Formula & Symmetry & System & Theory & Result \\
\hline
Mg3Sc4Rh & P4/mmm & (110) surface, 4.6 Å film & r2SCAN+D3(BJ)-ATM & work function 3.28 eV \\
orthorhombic IrPTe & Pmn21, orthorhombic & - & r²SCAN & formation energy -0.55 eV per atom \\